Calculated properties

LDA gives intermetallic Rh2In3 [P-3m1, #164] (remark: doubtful: it includes the strain energy of another functional's geometry) a formation energy of -0.37 eV/atom.